compound & space group & system & theory & result \\
\hline
Nb$_{3}$ZrC$_{3}$ & R3m & at 1.5 GPa & GGA-PBEsol & lowest optical-branch frequency at the BZ center (negative for an imaginary mode) 73.69 1/cm \\
VMgGe & P4/nmm & - & r²SCAN & average DOS within approximately ±0.2 eV of the Fermi level 0.497 states/eV per atom; directionally averaged bare plasma frequency 3.165 eV; ab-plane unscreened plasma frequency 3.785 eV; Drude plasma frequency for light polarized along c 1.184 eV; direction-averaged ρλ 18.54 10⁻¹⁶ Ω m²; ρλ perpendicular to the c-axis 13.33 10⁻¹⁶ Ω m² \\
SnPt$_{2}$Rh & P4/mmm & - & optB88-vdW & average DOS within approximately ±0.2 eV of the Fermi level 0.664 states/eV per atom; average v$_{F}$ 2.942 10⁵ m/s \\
WRbCs$_{2}$O$_{3}$F$_{3}$ & R3 & - & GGA-PBEsol & Debye temperature Θ$_{D}$ from the average sound velocity 202.6 K \\